Simulation summary

monoclinic ordered Sc0.25Al0.25Ga0.5N (space group Pm, no. 6), under +3.6% shear between [001] and [100] / DFT (PBEsol) / electron effective mass m*: 0.26 m_0
Mo4SSeTe6 (space group Pm), +1% uniaxial strain along [010] / PBE+D3(BJ) (remark: doubtful) / electron effective mass m*: 0.60 m_0